V_As + F near the Al$_2$O$_3$/In$_{0.5}$Ga$_{0.5}$As(001) interface with cation termination, depth 2.0 Å in In$_{0.5}$Ga$_{0.5}$As from interface 1, upper cation-terminated In$_{0.5}$Ga$_{0.5}$As(001)/Al$_2$O$_3$ interface / HISS (remark: one site in one model; one charge is only metastable; the same calculation in HSE06 missed its lab check) / 0/-1 trap level above the In$_{0.5}$Ga$_{0.5}$As valence band edge 1.68 eV / 0/-2 trap level above the In$_{0.5}$Ga$_{0.5}$As valence band edge 1.40 eV / -1/-2 trap level above the In$_{0.5}$Ga$_{0.5}$As valence band edge 1.11 eV